Computed values

| crystal | symmetry | functional | result |
|---|---|---|---|
| LaEuI4 | C2/c | r2SCAN+rVV10 | hole mass (along c) 0.12 m_e; hole mass (normal to the bc plane) 16 m_e; hole mass (along b) 19 m_e |
| NbMo2Si6 | C222 | r²SCAN | shear modulus 164 GPa; Young's modulus 390 GPa; Poisson ratio 0.19; density 6.11 g/cm³; hydrostatic bulk modulus 207 GPa; universal anisotropy index 0.03 |
| Gd2B5 | P2_1/c, monoclinic | r²SCAN | interband ε2 (3 eV) 9.9; interband ε2 (5 eV) 7.5 |
| Sn4Cu4Ho3 | C2/m, monoclinic | r²SCAN | mean Bader basin volume (Ho) 17.3 Å³; mean Bader basin volume (Cu) 16.1 Å³; mean Bader basin volume (Sn) 26.6 Å³ |
| C18H16Br2N4 | P2_1/c, monoclinic | HSE | calculated least direct gap 2.81 eV; calculated band gap with spin-orbit coupling 2.53 eV |
| Au2YLa2 | P4/mbm, tetragonal | r²SCAN | reflectance (450 nm) 55 %; reflectance (550 nm) 57 %; reflectance (633 nm) 64 %; reflectance (650 nm) 65 % |
| MnTl2RbBr6 | P1, triclinic | r2SCAN+U+rVV10 | effective density of valence states at 300 K 5.8e+19 per cm³; distance to the next valence band of its spin 0.07 eV; distance to the valence top of the other spin 0.07 eV |
| Fe2Rb3Se4 | Pnma, orthorhombic | r2SCAN+rVV10 | nearest neighbours (Fe–Se) 2.41 Å; nearest neighbours (Rb–Se) 3.33 Å |
| C32H24Cl2Cu2N4O6 | P-1, triclinic | r2SCAN+rVV10 | mean Bader charge (N) -1.32 e; mean Bader charge (H) 0.19 e; mean Bader charge (Cu) 1.18 e; mean Bader charge (C) 0.23 e; mean Bader charge (O) -1.24 e; mean Bader charge (Cl) -0.74 e |
| Ca3HfSi2O9 | P21/c | r2SCAN shifted to the HSE06 gap | refractive index at long wavelengths 1.73; electronic permittivity 3.00; refractive index at 589 nm 1.75; birefringence at long wavelengths 0.015; birefringence at 589 nm 0.016; Abbe number 58 |
| BiAc3Rb4S8 | R-3m, rhombohedral | r2SCAN+rVV10 | distance to the next valence band 0.14 eV |
| MoBi14O24 | P1, triclinic | r²SCAN | nearest neighbours (Mo–O) 1.77 Å; nearest neighbours (Bi–O) 2.08 Å |
| AlAg5Mg6 | Immm, orthorhombic | r²SCAN | elastic constant (C11) 128 GPa; elastic constant (C12) 64.0 GPa; elastic constant (C13) 14.5 GPa; elastic constant (C22) 78.3 GPa; elastic constant (C23) 61.3 GPa; elastic constant (C33) 128 GPa |
| Co6MnAs4 | P-6m2, hexagonal | r²SCAN | magnetisation 0.63 T; spin polarisation at Fermi level 0.0 % |
| Zn5MoHf6 | Cmmm, orthorhombic | r²SCAN | states at the Fermi level per eV per atom of its element (Hf 5d) 0.95; states at the Fermi level per eV per atom of its element (Mo 4d) 0.24; states at the Fermi level per eV per atom of its element (Zn 3d) 0.017 |
| La2MgNi4Ge3 | P-4m2 | r²SCAN | electrons per atom (filled shells, La 5d) 2.3; band centre from the Fermi level (filled shells, La 5d) -2.57 eV; electrons per atom (filled shells, La 4f) 0.2; band centre from the Fermi level (filled shells, La 4f) -1.73 eV; electrons per atom (filled shells, Ni 3d) 8.9; band centre from the Fermi level (filled shells, Ni 3d) -1.84 eV |
| Ba2AlTaO6 | Fm-3m | r²SCAN | electron effective mass 1.10 electron masses |
| CuPdLa2As2O2 | P-4m2, tetragonal | r²SCAN | states at the Fermi level per eV per atom of its element (O 2p) 0.046 |
| CrNaK2Cl6 | Fm-3m, cubic | r2SCAN+U+rVV10 | mean field temperature 3.4 K; Curie Weiss temperature -10 K; magnon bandwidth 1.2 meV; fastest magnon speed 0.89 km/s |
| ScAg3In | Cmcm | r²SCAN | resistivity times mean free path along worst axis 46.6 ×10⁻¹⁶ Ω m² |
| C8H14O4 | P21/c | r2SCAN+rVV10 | formation energy -0.48 eV per atom |
| Sn2GaY | P4/mmm, tetragonal | r²SCAN | field gradient Vzz (Y) 0.49 ×10²¹ V/m²; field gradient's asymmetry (Y) 0.00; field gradient Vzz (Ga) 6.62 ×10²¹ V/m²; field gradient's asymmetry (Ga) 0.00; quadrupole coupling size (Ga) 27.4 MHz; highest NQR line (Ga) 13.7 MHz |
| (NH4)2Cu(PO3F)2·2H2O | C2/m | r2SCAN+U+rVV10 | field gradient Vzz (N) -0.88 ×10²¹ V/m²; field gradient's asymmetry (N) 0.80; quadrupole coupling size (N) 0.436 MHz; highest NQR line (N) 0.415 MHz; field gradient Vzz (Cu) -25.0 ×10²¹ V/m²; field gradient's asymmetry (Cu) 0.06 |
| Co2NiP | I-4 | r²SCAN | nearest neighbours (Co–P) 2.20 Å; nearest neighbours (Ni–P) 2.20 Å |